According to DFT-LDA, Mn5Si3-type Zr5Si3 has a DOS within ~0.4 eV of E_F of 0.535 states/eV per atom.
At the GGA-PBEsol level, PuNi3 (space group R-3m) shows a DOS within ~0.4 eV of E_F of 2.133 states/eV per atom, a spin polarisation near the Fermi level of 70.64 % and a highest spin moment of any atom of 4.519 Bohr magnetons.